Calculated properties

We ran r2SCAN on HSE06 geometries on Tc substituting for Al (TcAl) in alpha-Al2O3 (charge +2, spin 1, about C1 symmetry, nucleus: Tc with 6 O at 1.85 to 1.99 Å, part of the defect and with the most spin) (remark: transition-metal guests' couplings missed their lab check; the orbital term is left out, and may be large) and found that its A_iso(⁹⁹Tc) is -331 MHz and its technetium-99 anisotropic hyperfine coupling b (A∥ = a + 2b) is 57.4 MHz.